First-principles data

Calculations on a Zn dopant on a Hg site (site 1 of 2) in LiHg2AlSe4 (I-4) (1 out of 10) with WC (remark: doubtful: it includes the strain energy of another functional's geometry) yield a substitutional energy of -0.65 eV.
With BEEF-vdW, we obtain for a Zn dopant on an In site in La3RhAg2In3 (P31m) (1 out of 9) a substitutional energy of 0.39 eV.
With PBEsol+D3(BJ), we obtain for a Cd dopant on a Hg site in MgHgSi2P4 (I-4) (1 out of 5) (remark: doubtful: it includes the strain energy of another functional's geometry) a substitutional energy of -0.35 eV.
Calculations on a Pb dopant on an In site in InAu2Bi (Pmmn) (1 out of 8) with vdW-DF-C09 (remark: doubtful: it includes the strain energy of another functional's geometry) yield a substitutional energy of 0.44 eV.
With MACE-MPA-0 (machine-learned potential), we obtain for B substituting for P (next to 4 Sc, 4 Ti and 1 Zr) in ScZrTi2P2 (I4mm) (1 in 10) a substitutional energy of 2.70 eV.
Calculations on an Au dopant on a Ga site in chalcopyrite copper gallium disulfide (1 out of 8) with mBEEF (remark: doubtful: it includes the strain energy of another functional's geometry) yield a substitutional energy of 2.61 eV.
With DFT-PBEsol, we obtain for a vanadium dopant on an Al site (4-fold site) in rhombohedral aluminium carbide (1 out of 36) a substitutional energy of 1.54 eV.
Calculations on a Ga dopant on a Zn site in LiZnCl3 (Cmc2_1) (1 out of 6) with PBEsol+D3(BJ) (remark: doubtful: it includes the strain energy of another functional's geometry) yield a substitutional energy of 1.27 eV.
Calculations on a Ru dopant on a Pd site in PdCoO2 delafossite (1 out of 7) with r2SCAN+rVV10 yield a substitutional energy of 0.93 eV.
With DFT-PBEsol, we obtain for Pb substituting for Ga in TiCoPdGa (I-4m2) (1 in 8) a substitutional energy of 2.00 eV.
Calculations on As substituting for S (site 2 of 2) in Ag2B2S3Se (C2) (1 in 12) with mBEEF (remark: doubtful: it includes the strain energy of another functional's geometry) yield a substitutional energy of 1.47 eV.
Calculations on N substituting for O (site 2 of 6) in Sc3ZrO6 (P21/m) (1 in 24) with MACE-MPA-0 (machine-learned potential) yield a substitutional energy of 2.95 eV.
Calculations on Pd substituting for Si (site 1 of 2) in keatite (SiO2) (P43212) (1 in 12) with DFT-HSE06 yield a substitutional energy of 11.22 eV.
Calculations on a Bi dopant on a Zr site in ZrTe5 (zirconium pentatelluride) (Cmcm) (1 out of 6) with r2SCAN+rVV10 (remark: doubtful) yield a substitutional energy of 3.99 eV.
Calculations on a Ga dopant on a Sn site (8-fold site) in Ni6Cu4Sn3Bi (Cm) (1 out of 9) with PET-OMAD-S (machine-learned potential) yield a substitutional energy of -0.45 eV.
Calculations on a Zn dopant on an Al site (next to 6 Al and 8 Ru) in Ru3CuAl4 (Pmmm) (1 out of 16) with DFT-PBEsol yield a substitutional energy of 1.60 eV.
Calculations on a Se dopant on an O site in Cs3PtO4 (I4/mmm) (1 out of 16) with DFT (LDA) (remark: doubtful: it includes the strain energy of another functional's geometry) yield a substitutional energy of 2.73 eV.
With PET-OMat-S (machine-learned potential), we obtain for a Gd dopant on an In site in rock-salt indium monotelluride (1 out of 16) a substitutional energy of -2.13 eV.
Calculations on Cu substituting for Co in V2CrCo (P4/mmm) (1 in 8) with DFT-PBEsol yield a substitutional energy of 0.82 eV.
With DFT-HSE06, we obtain for a B dopant on a P site (next to 2 Sc and 4 Zr) in ScZrP2 (P4/mmm) (1 out of 16) (remark: doubtful: it includes the strain energy of another functional's geometry) a substitutional energy of 1.91 eV.
With DFT-r2SCAN, we obtain for a Cd dopant on a Zn site in ZnTiNb2O8 (P2) (1 out of 4) a substitutional energy of 0.67 eV.
With GAM, we obtain for a Cl dopant on a S site in ordered ZnS0.25Se0.75 (P-43m) (1 out of 4) a substitutional energy of 0.71 eV.
With SOGGA, we obtain for Bi substituting for Se in Sr2Mn2OSe2F2 (I4/mmm) (1 in 8) (remark: doubtful: it includes the strain energy of another functional's geometry) a substitutional energy of 2.49 eV.
Calculations on a Sn dopant on a Nb site in Nb3Te4 (P6_3/m) (1 out of 12) with vdW-DF2 (remark: doubtful: it includes the strain energy of another functional's geometry) yield a substitutional energy of 1.49 eV.
Calculations on Mg substituting for Al in AlSBr (C2/m) (1 in 12) with rVV10 yield a substitutional energy of 0.87 eV.
Calculations on a Fe dopant on a Ni site in MoNiAl10 (R-3) (1 out of 4) with DFT-PBEsol yield a substitutional energy of -0.31 eV.
Calculations on an As dopant on a Se site (site 7 of 10) in ZrSnPt3Se10 (P3m1) (1 out of 30) with vdW-DF2 yield a substitutional energy of 0.37 eV.
Calculations on a Pb dopant on a Zn site in Cu2ZnSiS4 (copper zinc silicon sulfide) (Pmn2_1) (1 out of 4) with DFT-PBEsol yield a substitutional energy of 1.36 eV.
Calculations on a Mn dopant on a Ti site in tetragonal magnesium orthotitanate (1 out of 4) with DFT-PBEsol yield a substitutional energy of 4.11 eV.
With DFT (LDA), we obtain for a P dopant on a S site (site 3 of 6) in TiSn3S6Te2 (P3m1) (1 out of 24) (remark: doubtful: it includes the strain energy of another functional's geometry) a substitutional energy of 1.50 eV.
Calculations on a Se dopant on a Zn site in stannite Cu2ZnSiTe4 (1 out of 4) with DFT-HSE06 (remark: doubtful: it includes the strain energy of another functional's geometry) yield a substitutional energy of 2.44 eV.
With DFT-PBEsol, we obtain for Ca substituting for Sr (6-fold site) in Sr3V2O8 (R-3m) (1 in 12) a substitutional energy of 0.37 eV.